Simulation summary

clean W(110), B atom (bonded to 3 F, and to 3 W of the surface) of intact adsorbed BF3, θ = 0.88 nm⁻²
functional: r2SCAN ΔSCF on r2SCAN+rVV10 geometries
remark: its lab check passed, but had no case like this
B 1s core-level binding energy relative to EF (calibrated against one experimental peak): 192.78 eV

diamond-cubic Ge (Fd-3m), As_{Ge}–C_{Ge} pair, spin magnetic moments of 0 and 1 μB in charge states +1 and 0, respectively
functional: r2SCAN
remark: the pair isn't bound at some charges
mass-weighted lattice relaxation ΔQ between the +1 and 0 charge states: 5.29 amu^½ Å
largest atom displacement on changing charge state, +1/0: 0.58 Å

4H-CSi, Mg_{Si}–O_{i} pair, 4H polytype, charge +1, spin 1/2, on the quasi-cubic site of Si, about C1 symmetry, nucleus: Mg with 1 O at 1.99 Å and 4 C at 2.02 to 2.46 Å, part of the defect, 2.1 Å from the atom with the most spin
functional: HSE06
remark: the isotropic part lacks core polarization
principal value of A(²⁵Mg) with the lowest magnitude: -3.61 MHz
²⁵Mg principal hyperfine coupling constant of intermediate magnitude: 8.65 MHz
largest-magnitude ²⁵Mg A-tensor eigenvalue: 9.22 MHz

Ge-H bond cleavage in Ge(SiH3)3-H, a SiGe cluster model, by aqueous acid hydrolysis with H3O⁺, 3 extra explicit H2O, [etchant] = 1 M, direct route, no adduct
functional: ωB97M-V/C-PCM//B3LYP-D4
remark: this method missed its lab check; ωB97M-V's barriers for Ge and SiGe are far above those from measured etch rates
largest free energy barrier at 25 °C measured from the reactants or any preceding minimum: 152.8 kJ mol⁻¹
log10 of the reaction rate per bond in 1/s from the Eyring equation at 25 °C with 1 M etchant: -14.0

ordered In0.5Al0.5P (P-4m2), Na_{i}, best-case growth conditions for incorporation, μ_Na = -0.6 eV with the elemental standard state as zero
functional: r2SCAN with HSE06 band edges
remark: a lower state may be missing; not checked against measurements
formation energy (charge +1, Fermi level at VBM): 0.06 eV
defect formation energy E^f for a mid-gap Fermi level: 1.19 eV

diffusion of the pair of substitutional Ta and a vacancy on Si sites along the (112)[1-10] symmetric tilt grain boundary in C11b WSi2
functional: PBEsol
remark: not checked against measurements; may depend on the cell's width
migration energy along [1-10]: 3.23 eV
lowest-direction migration energy relative to bulk: 1.82 eV
migration barrier in the easiest direction minus the bulk's, plus the segregation energy: -1.02 eV

lone P ad-atom on Pd(111)
functional: PBEsol
shortest adatom–Pd bond length at the global-minimum site: 2.20 Å
Δz from the clean surface's topmost atom, at the most stable binding site: 1.51 Å
QTAIM (Bader) charge at the minimum-energy site: 0.38 e
abs(ms) of the adatom from Hirshfeld partitioning, lowest-energy adsorption site: 0.00 Bohr magnetons
energy in the hcp hollow less that in the fcc hollow: -0.025 eV

all-amorphous HfO2-on-In2O3 stack, Hf atom (bonded to 6 O at 2.03 to 2.36 Å; 3.1 Å from the defect's centre; 0.5 Å into the amorphous HfO2 from the interface) at an O vacancy with added N (charge +4; spin moment 1 μB; 0.3 Å into the amorphous In2O3 from the interface) in a stack
functional: HSE06 ΔSCF
remark: atoms' shifts narrowly missed their lab check; one small model of the interface; the mean of any spin-split line; includes a wider rearrangement of the stack; atoms move off their sites; the frozen core made Hf's shifts 21% too large in test molecules
Hf 4f CLS vs. mean BE inside defect-free a-HfO2: 0.62 eV

IrO2 (P42/mnm), K_{Ir}, element-rich limits at μi = μi(pure element) or where a vacancy formation energy reaches zero, other compounds neglected
functional: PBEsol on r2SCAN geometries
remark: not checked against measurements
heat of solution of bulk potassium at the Ir-rich limit: 2.40 eV
heat of solution of bulk potassium at the O-rich limit: -0.25 eV

In2O3 with an amorphous structure, O atom (bonded to 4 In; 2.73 Å from the defect) at an O vacancy holding one H (charge +1; as H on metal; the missing O was bonded to 4 In; nearest metals In at 1.9 Å, In at 2.2 Å, In at 2.2 Å, In at 2.7 Å and In at 3.4 Å)
functional: r2SCAN
remark: such values missed their lab check; a learned potential made the glass
¹⁷O quadrupole coupling C_Q (eQV_zz/h): -1.27 MHz
electric-field-gradient (EFG) asymmetry η: 0.87

α-quartz O2Si (P3221), Mg_{Si}–Cu_{i} pair, charge +2, spin 3/2, about C1 symmetry, nucleus: O with 1 Si at 1.68 Å and 1 Mg at 1.95 Å, with the most spin
functional: HSE06
smallest-magnitude principal value of the ¹⁷O hyperfine tensor: 28.5 MHz
intermediate-magnitude principal value of the ¹⁷O hyperfine tensor: 28.7 MHz
¹⁷O A-tensor eigenvalue of largest magnitude: -101 MHz
core correction A1c to the ¹⁷O Fermi-contact hyperfine coupling: 35.9 MHz

otherwise H-covered Si(001)-2×1, band of the twist of BH2 bonded to two Si (mixed with the wag of H bonded to B and Si; one mode per cell) at the reacting site after the step B2H6(g) → BH3* + BH3(g) (at the two atoms of one dimer (bare Si and bare Si)), 2.4 nm² cell
functional: r2SCAN+rVV10
remark: not checked against measurements; the product may have lower forms
IR intensity per cell with the field normal to the surface: 0.0 km/mol

CuAl2 (I4/mcm), La on Cu's site
functional: optB86b-vdW on r2SCAN geometries
remark: not checked against measurements; the whole cell distorts, so it may depend on the cell's size
dissolution energy of La with elemental bulk La and Cu as reference states: 2.70 eV

thermal ALD of TiSi on Si-terminated TiSi(210) (axes b < c < a) from Ti(N(CH3)2)4, then SiH2Cl2, doses: 10 Pa for 2 s then 100 Pa for 10 s, with 5 s purges
functional: a mean-field microkinetic model on optB88-vdW//rev-vdW-DF2 (worse than guessing on published processes)
remark: this model missed its lab check; growth from the precursor alone may be false; the model has no sink for the precursor's carbon, so any that stays limits growth; some by-products' volatility is assumed; saturation is unsure, as dense layers rebuild the surface; self-limited growth, off the film's composition, with solid SiC favoured; the amount may depend on the film's assumed reach; the precursor alone deposits more if its residues can form a compound
net Si growth per cycle at 300 °C: 18 atoms/nm²
net Ti growth per cycle at 300 °C: 9.0 atoms/nm²
net Si growth per cycle at 400 °C: 12 atoms/nm²
net Ti growth per cycle at 400 °C: 6.2 atoms/nm²

Si2N2O (Cmc21), Al on Si's site next to B on Si's site, charge -1, spin 1/2, about C1 symmetry, nucleus: O with 2 Si at 1.62 to 1.63 Å, 2.72 Å from the atom with the most spin
functional: r2SCAN on HSE06 geometries
remark: in a test radical the isotropic part was over 25% off the all-electron value
isotropic ¹⁷O HFCC: -2.13 MHz
anisotropic ¹⁷O hyperfine coupling constant b (A∥ = a + 2b): -4.08 MHz

ZrCl4(ads) on clean Au(111), adsorbed without dissociation, 0.86/nm²
functional: vdW-DF2
remark: the same calculation in r2SCAN+rVV10 missed its lab check; the real surface's reconstruction is left out
E_ads (negative for stable adsorption): -0.44 eV

oxidation of the Si–Ge bond in the SiGe cluster model Si(GeH3)2(OH)-GeH3 by H2SO5 in aqueous solution, 3 more explicit waters, c(etchant) = 1 mol/L, etchant preassembled, oxidation in multiple steps
functional: ωB97M-V/C-PCM//B3LYP-D4
remark: this method missed its lab check; the change with temperature is unreliable; ωB97M-V's barriers for Ge and SiGe are far above those from measured etch rates
log10 of the per-bond transition state theory rate in s⁻¹ at 80 °C with 1 M preformed etchant complex: -1.1
log10 of the per-bond transition state theory rate in s⁻¹ at 130 °C with 1 M preformed etchant complex: -0.4

wurtzite OZn (P63mc), Rh_{Zn}, neutral defect with 3 unpaired electrons, concentration 1 × 10²⁰ cm⁻³
functional: HSE06 (partly with r2SCAN force constants) + T-matrix and Boltzmann transport
remark: the same calculation in r2SCAN missed its lab check; leaves out scattering by the defect's spin or reorientation
in-plane (⊥ c) lattice thermal conductivity at 300 K: 36.2 W m⁻¹ K⁻¹
κph(300 K) along c: 37.7 W m⁻¹ K⁻¹

bare Si0.5Ge0.5(100), with buckled dimers (p(2×2)), surface Si atom (bonded to Si and 2 Ge, and to C of the adsorbate; 0.5 Å below the adsorbate-free surface's top heavy atom) beside reacted Pt(MeCp)Me3 (split into C8H13Pt (on Ge and Si) and CH3 (on Si)), coverage 0.82 per nm²
functional: r2SCAN ΔSCF on r2SCAN+rVV10 geometries
remark: its lab check passed, but had no case like this; one random arrangement of the alloy; other products may be lower
Si 2p3/2 binding energy (referenced to the vacuum level of the adsorbate-free surface, calibrated to one measured line): 104.21 eV
EB(Si 2p3/2) − EB(substrate Si 2p3/2): 0.00 eV
ΔBE_initial(Si 2p3/2) vs. substrate peak: -0.01 eV
final-state term of ΔEB(Si 2p3/2) relative to the substrate peak: 0.01 eV

splitting of surface-bound MoO2Br2 into adsorbed MoO2Br and one bromine adatom on the silicon-terminated (112) face of tetragonal MoSi2 precovered with 19.4 molybdenum atoms per square nanometer, periodic surface cell of 1.24 square nanometres
functional: optB88-vdW//rev-vdW-DF2
remark: the same calculation in rev-vdW-DF2 missed its lab check on clean surfaces' barriers; the surface itself rearranges; the layer rearranges into a lower form than its reference; only an estimate, as no saddle converged; the clean surface's value is doubtful
ΔETS relative to the clean surface (gas-phase reference for both): -4.43 eV

NiSi2 (Fm-3m), randomly placed Pt atoms on Ni sites, 12.1 per 100 lattice sites, or 36% of the Ni sites, atoms at rest, averaged over directions
functional: r2SCAN + Kubo-Greenwood on PBEsol geometries
ρ0: 44.3 μΩ·cm
residual resistivity per unit defect concentration: 3.7 μΩ cm per % of sites

β-Si3N4(0001) with 6.0 OH/nm² and 6.0 NH/nm², loss peak (mostly the O-H stretch of hydrogen-bonded OH bonded to Si) in the infrared difference spectrum (after less before, reacting groups only, field normal to the surface, 20 cm-1 line width) of the step O-H* + SiMe3(NMe2) → O-SiMe3* + HNMe2, slab model with a cell area of 1.5 nm²
functional: r2SCAN+rVV10
remark: not checked against measurements; the product may have lower forms
lost infrared intensity, normalised to one cell and quoted for a single line of matching height: 8.4 km/mol

MgO (Fm-3m), B_{Mg}–Vac_{O} pair, Cs-symmetric defect, net charge +2
functional: r2SCAN
average B–O bond length over 3 bonds to the defect B: 1.407 Å
net spin magnetic moment: 1 Bohr magnetons

amorphous In-Ga-Zn oxide (In:Ga:Zn = 2:1:3), O atom (bonded to 2 In and 2 Zn at 1.96 to 2.25 Å), defect-free, quenched sample 3
functional: r2SCAN with semicore states
remark: such values missed their lab check; a learned potential made the glass
¹⁷O quadrupole coupling C_Q (eQV_zz/h): 2.73 MHz

bulk diffusion of indium in bcc molybdenum
functional: RPBE
remark: the same calculation in r2SCAN missed its lab check
substitutional indium energy relative to the most stable indium state there: 0.00 eV
energy of the In–vacancy pair on the Mo lattice sites above the In ground-state configuration there: 2.20 eV

amorphous indium zinc oxide with an atomic In:Zn ratio of 2:1, O atom (bonded to 4 In; 3.93 Å from the defect) at interstitial H (charge -1; as H on metal; nearest metals In at 1.8 Å, In at 2.1 Å, In at 2.4 Å, Zn at 3.0 Å and Zn at 3.1 Å)
functional: LAK on r2SCAN geometries
remark: such values missed their lab check; a learned potential made the glass; usually not the lowest form at this charge
¹⁷O quadrupole coupling C_Q (eQV_zz/h): -2.42 MHz

CH3CH(CH2)NC(CH3)NC(CH3)CH3* → CH3C(CH3)NC(CH3)NCH(CH2)CH2* + H* on the Al-terminated NiAl(100) surface
functional: harmonic transition-state theory on rev-vdW-DF2
remark: this method missed its lab check on barriers
log10 of the forward rate coefficient in s⁻¹ at 200 °C: 2.2
log10 of the forward rate coefficient in s⁻¹ at 300 °C: 4.0
log10 of the forward rate coefficient in s⁻¹ at 400 °C: 5.3
log10 kb (s⁻¹ per site, unit coverages) at 300 °C: -1.8

gas-phase ligand exchange Sc(N(CH3)2)3 + AlCl3 → Sc(N(CH3)2)2Cl + Al(N(CH3)2)Cl2
functional: r2SCAN-D4//ωB97X-D3(BJ)
remark: not checked against measurements
H(products) − H(reactants) at 298 K: -77.7 kJ mol⁻¹

isolated neutral La–Pb atom pair, lowest state found, E(AB) − E(A) − E(B)
functional: scalar-relativistic LDA
remark: not checked against measurements
pair interaction energy at an interatomic distance of 0.9 Å: 592.1 eV
pair interaction energy at an interatomic distance of 1 Å: 375.8 eV
pair interaction energy at an interatomic distance of 1.1 Å: 243.0 eV

a-InGaZnO4 (6.9 OH/nm²), band of the O-H stretch of OH bonded to Ga and In (one mode per cell) at the reacting site before the step O-H* + SiH3(NiPr2) → O-SiH3* + HNiPr2, slab model with a cell area of 1.2 nm²
functional: rev-vdW-DF2
remark: one small patch, and a learned potential made the glass
bond length averaged over the stretching bonds: 0.975 Å

clean germanium (001) 2×1 surface under an equibiaxial in-plane strain of −3.0%, neutral Se atom on Ge's site, 1.20 nm² simulation cell
functional: HSE06-D3(BJ)//r2SCAN+rVV10
remark: r2SCAN+rVV10 missed its lab check; its electronic state is in doubt; may include the trapping of the dopant's carrier
energy of the atom in the outermost layer relative to the ninth layer: -3.46 eV
energy of the atom in the second layer relative to the ninth layer: -1.95 eV
segregation energy from the ninth to the third atomic layer (between the dimer rows), negative if favourable: -0.79 eV
E(layer 3, under a dimer row) − E(layer 9): -1.52 eV
energy change on moving the atom from the ninth to the fourth layer, between dimer rows: -0.67 eV
layer-9-to-layer-6 segregation energy, negative values favour segregation: -0.19 eV

amorphous indium zinc oxide with an atomic In:Zn ratio of 1:5, Zn atom (bonded to 4 O; 3.75 Å from the defect) at interstitial H (charge -1; as a hydroxyl; nearest metals Zn at 2.4 Å, Zn at 2.6 Å, Zn at 2.7 Å, Zn at 2.9 Å and Zn at 3.0 Å)
functional: HSE06 on r2SCAN geometries
remark: such values missed their lab check; a learned potential made the glass; it may ionize in a larger cell; metals trap two of the electrons, and in HSE06 such forms are almost never as stable as charge +1
electric quadrupole interaction constant C_Q(⁶⁷Zn): 23.0 MHz